Simulation summary

formula & space group & functional & imaginary part of the interband dielectric function at 0.5 eV & imaginary part of the interband dielectric function at 0.75 eV & imaginary part of the interband dielectric function at 1 eV & imaginary part of the interband dielectric function at 1.25 eV & imaginary part of the interband dielectric function at 1.5 eV & imaginary part of the interband dielectric function at 2 eV \\
\hline
Cd1 Co1 Tb4 & #216 & DFT-r2SCAN & 79 & 52 & 44 & 34 & 25 & 20 \\